{"formula": "cyclo[CH2CH2CH2CHCH]* → cyclo[CH2CH2CHCHCH]* + H* on Si-terminated RhSi(011) (MnP type, b < a < c)", "xc": "rev-vdW-DF2", "remark": "this method missed its lab check", "intrinsic activation energy of the surface step, from the adsorbed reactant [eV]": 0.69, "transition-state energy referenced to the vapor-phase reactant [eV]": -0.39}
{"formula": "gas-phase reaction SiI3N(CH3)2 → SiI3NCH3 + CH3", "xc": "a collision-limit estimate on ωB97M(2)//PBE0-D3(BJ) with Lindemann falloff", "remark": "not checked against measurements; a structure keeps a stray imaginary mode", "upper bound on the rate constant as log10(k/s⁻¹), 300 °C, 100 Pa N2": -14.1}
{"formula": "O_i in a-InGaZnO4", "case": "site with a peroxide configuration at q = 0, O–Ga bonds of 1.91 and 2.08 Å on one O, O–Zn of 2.00 Å and O–In of 2.17 Å on the other", "xc": "DD-PBE0", "remark": "a learned potential made the glass; not checked against measurements, and a related check on crystals missed; a single hole may be bound too weakly; one site in one model; includes a lasting rearrangement of the glass; a lower form of another sort isn't counted", "E_CBM - E(−/2−) [eV]": 1.98, "E(−/2−) - E_VBM [eV]": 1.37}
{"formula": "α-cristobalite SiO2(101) slab terminated by 4.9 single Si–OH groups per nm² of surface", "case": "etch step (*O)3Si(OCH3) + HCl(g) → (*O)2SiCl(OCH3) + *OH (HCl breaking the Si-O back bond), periodic slab with a lateral area of 1.63 nm²", "xc": "r²SCAN+rVV10", "remark": "this method missed its lab check on barriers", "Ea (from the adsorbed state) [eV]": 1.65, "saddle-point energy relative to the separated-reactant asymptote [eV]": 1.15, "reverse barrier [eV]": 0.32}
{"formula": "amorphous In-Ga-Zn oxide (In:Ga:Zn = 1:1:2)", "case": "Ga atom (neighbours O at 1.85, 1.88, 1.95, 1.96 and 2.01 Å; nearest metal Zn at 2.80 Å), defect-free, quenched sample 1", "xc": "LAK ΔSCF on r²SCAN geometries", "remark": "not checked against measurements; a learned potential made the glass", "Ga 2p BE shift vs. mean Ga BE of the defect-free film [eV]": -0.19}
{"formula": "trifluoroacetylacetone (enol) adsorbed on Si(100)-(2×1), with one H on each dimer atom", "case": "coverage 0.85 per nm², reacted: C5H6O2F3 (with H from the surface, on Si), 1 O-H bond opened and 1 O-H bond formed", "xc": "HSE06-D3//r²SCAN+rVV10", "remark": "not checked against measurements; other products may be lower", "energy of reactive adsorption from the gas phase, negative for exothermic adsorption [eV]": -1.49}
{"formula": "gas-phase reaction Ti(OMe)3(OtBu) → Ti(OH)(OMe)3 + Me2C=CH2", "xc": "r²SCAN-D4//PBE0-D3(BJ)", "remark": "not checked against measurements", "ΔrH(298 K) [kJ mol⁻¹]": 76.8}
{"formula": "bare monoclinic ZrO2(-111)", "case": "N atom (in C9H24HfN3; bonded to 2 C and Hf, and to Zr of the surface; one of 2 alike) of the adsorbed product of the step Hf(NEtMe)4 → Hf(NEtMe)3* + NEtMe*, coverage 0.75 per nm²", "xc": "HSE06 ΔSCF on r²SCAN+rVV10 geometries", "remark": "its lab check passed, but had no case like this; the product may have lower forms", "binding energy Eb of the nitrogen 1s level with respect to the vacuum level of the surface without adsorbates (calibrated to one measured line) [eV]": 403.02}
{"formula": "clean Ru(0001) surface", "case": "reaction AlMe3 → AlMe2* + Me* (AlMe3 = trimethylaluminium) at a full inhibitor layer of (dimethylamino)trimethylsilane (bound by SiMe3(NMe2) → SiC5H14N* + ½ H2; 1.9 per nm²), less one molecule per cell,, lateral cell area: 1.57 nm²", "xc": "rev-vdW-DF2//r²SCAN+rVV10", "remark": "not checked against measurements; from a constrained structure, not a true saddle", "ΔE‡ relative to the separated reactants [eV]": -1.89}
{"formula": "TiN", "sg": "Fm-3m, #225", "case": "randomly distributed O_N substitutional defects, defect-to-lattice-site ratio 5.8:100, corresponding to 12% of the nitrogen positions", "xc": "DFT-PBEsol", "d_min(O–O) [Å]": 2.89, "shortest O–N distance [Å]": 2.91, "shortest O–Ti distance [Å]": 2.08, "d_min(N–N) [Å]": 2.94, "shortest N–Ti distance [Å]": 2.00, "d_min(Ti–Ti) [Å]": 2.80}
{"formula": "amorphous In-Ga-Zn-O (In:Ga:Zn = 1:2:1)", "case": "Ga atom (bonded to 4 O at 1.79 to 1.86 Å), pristine, quenched model 4", "xc": "r²SCAN with semicore states", "remark": "such values missed their lab check; a learned potential made the glass", "⁷¹Ga NMR quadrupolar coupling parameter C_Q [MHz]": 16.9}
{"formula": "OH-terminated α-Al2O3(0001) with 15.3 bridging OH nm⁻²", "case": "band of the bend of OH bonded to two Al (the 2nd highest in wavenumber of 4 such; 2 modes per cell) at the reacting site before the step O-H* + O-MoF5* → (O)2MoF4* + HF (earlier: MoF6 binds at O-H and loses F as HF), lateral cell size 1.4 nm²", "xc": "DFT-PBEsol", "remark": "not checked against measurements; rough, from few k-points", "infrared intensity per cell, sum of the two in-plane polarizations [km/mol]": 530}
{"formula": "clean GaAs(110) surface", "case": "reaction GaCH3(g) → GaCH3* (adsorption of a growth species), 1.35 nm² slab cell", "xc": "RPBE//r²SCAN+rVV10", "remark": "not checked against measurements", "adsorption energy (negative values indicate binding) [eV]": -1.17}
{"formula": "bare Ge(100), with buckled dimers (p(2×2))", "case": "surface Ge atom (bonded to 3 Ge, and to Hf of the adsorbate; 0.3 Å below the adsorbate-free surface's top heavy atom) beside the adsorbed product of the step HfCl4 → HfCl3* + Cl*, coverage 0.78 per nm²", "xc": "PBEsol ΔSCF on r²SCAN+rVV10 geometries", "remark": "its lab check passed, but had no case like this; a 3p hole stands in for the 3d one; the product may have lower forms", "binding energy Eb of the germanium 3d5/2 level with respect to the vacuum level of the surface without adsorbates (calibrated to one measured line) [eV]": 33.54, "Ge 3d5/2 binding energy shift relative to the substrate peak [eV]": -0.29}
{"formula": "Sn-substituted anatase TiO2 (1 Sn on Ti sites per 8 formula units)", "case": "(101) film at -2% biaxial strain, space group Cm, the ideal anatase cell's axes, single domain at 0 K and fixed strain", "xc": "DFT (LDA)", "remark": "the same calculation in r2SCAN+rVV10 missed its lab check; r2SCAN+rVV10 missed a lab check of how strain shifts anatase's soft mode", "through-thickness polarization induced by a 1 MV/cm field (polarity with the stronger response) [μC/cm²]": 4.61, "out-of-plane Wst at 1 MV/cm (softer field polarity) [J/cm³]": 2.29}
{"formula": "polar orthorhombic HfO2 (space group 29) with a cation-site Ce fraction of 12.5%", "case": "(001) film, +2% epitaxial strain, one Hf28Ce4O64 SQS supercell", "xc": "DFT (LDA)", "remark": "not checked against measurements", "mean static relative permittivity at constant strain": 25.9, "static dielectric constant perpendicular to the film plane at constant strain": 26.2, "ε∞ (mean)": 5.53, "ε11^S (static, a = long axis)": 22.7, "ε22^S (static)": 28.9, "εcc(0) at fixed strain, c being the polar axis": 26.2}
{"formula": "gaseous V(OH)⁻", "case": "quartet, anion of: hydroxovanadium", "xc": "ωB97X-D3(BJ)", "harmonic wavenumber of normal mode 1 of 3 in order of increasing frequency [cm^-1]": 545, "harmonic wavenumber of normal mode 2 of 3 in order of increasing frequency [cm^-1]": 591, "harmonic wavenumber of normal mode 3 of 3 in order of increasing frequency [cm^-1]": 3843}
{"formula": "wurtzite GaN containing 16.7 at.% dysprosium relative to total cations", "case": "stress-free, Ga40Dy8N48 SQS supercell, one configuration", "xc": "r²SCAN+rVV10", "remark": "not checked against measurements", "longitudinal wave velocity along the c axis at constant electric displacement [km/s]": 6.72}
{"formula": "gas-phase reaction HfF4(py) → HfF4 + pyridine", "case": "py: pyridine", "xc": "a collision-limit estimate on CCSD(T)//PBE0-D3(BJ)", "remark": "not checked against measurements", "log10 of the upper limit to the high-pressure-limit rate constant (s⁻¹) at 200 °C": 5.4, "log10 of the upper limit to the high-pressure-limit rate constant (s⁻¹) at 300 °C": 7.5, "log10 of the upper limit to the high-pressure-limit rate constant (s⁻¹) at 400 °C": 9.0}
{"formula": "wurtzite GaN", "sg": "P63mc, #186", "case": "fluorine substitutional on nitrogen (F_N), lowest formation energy configuration for each q", "xc": "DFT-HSE06", "remark": "not checked against measurements", "ε(+2/0) − E_VBM at ΔV/V = -1.5% (hydrostatic) [eV]": 2.694, "ε(+2/0) − E_VBM at ΔV/V = +1.5% (hydrostatic) [eV]": 2.711, "defect level E(+2/0) − Ev, (001) biaxial strain of -2% [eV]": 2.520, "defect level E(+2/0) − Ev, (001) biaxial strain of +2% [eV]": 2.687, "(+2/0) charge transition level above the VBM at -1% strain under uniaxial stress along [100], most favorable defect orientation [eV]": 2.598, "(+2/0) charge transition level above the VBM at +1% strain under uniaxial stress along [100], most favorable defect orientation [eV]": 2.665}
{"formula": "gas-phase dissociative electron attachment e⁻ + GeMe3(SiMe3) → GeMe2(SiMe3) + CH3⁻", "xc": "B2GP-PLYP-D3(BJ)//ωB97X-D3(BJ)", "remark": "not checked against measurements", "thermochemical onset at 0 K [eV]": 3.28}
{"formula": "clean Mo(110) surface", "case": "tetrakis(dimethylamido)hafnium adsorbed on a full inhibitor layer of ethanol (bound by EtOH → C2H5O* + ½ H2; 5.9 per nm²), less one molecule per cell,, lateral cell area: 1.54 nm²", "xc": "transition-state theory on r²SCAN+rVV10", "remark": "not checked against measurements; the reference layer relaxed to a lower form; with estimated vibrations", "log10 of the rate coefficient for molecular desorption in s⁻¹ at 150 °C": 12.6}
{"formula": "4H-SiC", "sg": "P63mc", "case": "interstitial Ti, net spin 1 μB at charge +3 and 2 μB at charge +2", "xc": "DFT-r2SCAN", "remark": "the carrier changes its orbital on the way; from an extrapolated curve; such barriers missed their lab check, and real ones can be far lower", "ΔEb for electron capture, q = +3 (classical, from potential energy curves along the configuration coordinate) [eV]": 2.37, "classical h⁺ capture barrier (CCD curve crossing, q_initial = +2) [eV]": 0.00}
{"formula": "solid SiH3I", "case": "molecular crystal, space group P21/c, 4 formula units per primitive cell", "xc": "PBE0-D4//rev-vdW-DF2", "remark": "the same calculation in rev-vdW-DF2 missed its lab check on differences between like compounds", "E_sub (no ZPE or thermal corrections) [kJ mol⁻¹]": 49.7, "molar enthalpy of sublimation at T = 298 K [kJ mol⁻¹]": 45.0, "van der Waals (D4) contribution to the static-lattice sublimation energy [kJ mol⁻¹]": 46.5}
{"formula": "a-Ta2O5 with a surface OH coverage of 4.7 per nm²", "case": "bis(ethylcyclopentadienyl)ruthenium adsorbed on a full inhibitor layer of (dimethylamino)trimethylsilane (bound by SiMe3(NMe2) + H* → SiC3H9* + C2H7N; 3.9 per nm²), less one molecule per cell,, lateral cell area: 1.27 nm²", "xc": "ωB97M-V//r²SCAN+rVV10", "remark": "not checked against measurements; crowded by its periodic images; one patch of a glass that a learned potential made; the slab has a lower form", "adsorption energy of the intact molecule, negative when bound [eV]": -0.81}
{"formula": "TaIrTe4", "sg": "Pmn21", "case": "r2SCAN structure, axes a < b < c", "xc": "DFT-HSE06", "remark": "without dispersion, so weakly bound layers or chains may lie too far apart; its Fermi surface is small, so slight doping could change this greatly; this method found a gap on its coarse mesh, which may be false", "mean Fermi velocity vF [×10⁵ m/s]": 3.39}
{"formula": "amorphous In-Ga-Zn oxide (In:Ga:Zn = 2:3:1)", "case": "O atom (neighbours Ga at 1.94 Å (which has 5 O), Ga at 1.95 Å (5 O), Ga at 2.15 Å (5 O), In at 2.18 Å (5 O); 2.49 Å from the defect) at an O vacancy (charge 0; the missing O was bonded to 1 In and 2 Ga; nearest metals Ga at 1.5 Å, Ga at 1.5 Å, In at 2.3 Å, Ga at 2.7 Å and Ga at 3.5 Å)", "xc": "DFT-r2SCAN", "remark": "such values missed their lab check; a learned potential made the glass", "nuclear quadrupole coupling constant C_Q of ¹⁷O [MHz]": 3.89, "electric field gradient asymmetry parameter": 0.42}
{"formula": "the reaction SiN* → N* + Si* on Ni-terminated δ-Ni2Si(100) (axes b < a < c)", "xc": "RPBE//rev-vdW-DF2", "intrinsic activation energy of the surface step, from the adsorbed reactant [eV]": 0.96}
{"formula": "bare (110) surface of rutile TiO2", "case": "surface Ti atom (bonded to 5 O, and to N of the adsorbate; 1.0 Å below the adsorbate-free surface's top heavy atom) beside the adsorbed product of the step Hf(NMe2)4 → Hf(NMe2)3* + NMe2*, coverage = 0.87/nm2", "xc": "HSE06 ΔSCF on r²SCAN+rVV10 geometries", "remark": "its lab check passed, but had no case like this; the product may have lower forms; less sure, as electrons probably drifted into a level that the hole pulls down; less sure for a transition metal in a compound", "Ti 2p3/2 binding energy shift relative to the substrate peak [eV]": -0.58}
{"formula": "phosphosilicate glass with one P to eight Si (modelled as Si32P4O74)", "case": "reaction Si-O + H2O → Si-OH + H-O of one molecule with one Si-O bond, at one 1.6 Å bond picked as typical, with the attacked Si bonded to 4 O, and the leaving O to 2 Si at an angle of 161° to the bond", "xc": "r²SCAN on r²SCAN+rVV10 geometries", "remark": "the same calculation in r2SCAN+rVV10 missed its lab check on reaction energies; the glass is a bond-switching model", "E(product) − E(empty glass) − E(free molecule) [eV]": 0.69}
{"formula": "gas-phase cleavage of the parent ion Si2H6⁺ into the fragment ion Si2H5⁺ and atomic H", "xc": "ωB97M-V//ωB97X-D3(BJ)", "remark": "not checked against measurements", "dissociation energy D_0 [eV]": 1.71}
{"formula": "polar Pca2₁ phase of ZrO2 with 12.5 cat.% B and compensating vacancies on 3.12% of O sites", "case": "zero external stress, single Zr28B4O62 SQS cell, concerted ferroelectric switching via tetragonal geometry", "xc": "HSE06 on r²SCAN+rVV10 geometries", "remark": "the polar phase is strongly distorted; the band's highest image may be no saddle; the tetragonal structure is distorted", "calculated bandgap energy (at the transition state) [eV]": 5.43}